With rev-vdW-DF2, we obtain for Al(dmap)(CH3) adsorbed on Al-terminated NiAl(100) (dmap: 1-dimethylamino-2-propoxide) (remark: some starts fell apart, so it may be short-lived) an internal Al-N bond length of the adsorbate of 2.11 Å and a longest C–N bond in the adsorbed species of 1.49 Å.

With rev-vdW-DF2, we obtain for Al(iPr-amd)I2 adsorbed on Al/Cu-terminated η2-CuAl(001) (axes b < c < a) (iPr-amd: N,N'-diisopropylacetamidinate) (remark: some starts fell apart, so it may be short-lived) an internal Al-N bond length of the adsorbate of 1.92 Å and a longest Al–I bond in the adsorbed species of 2.76 Å.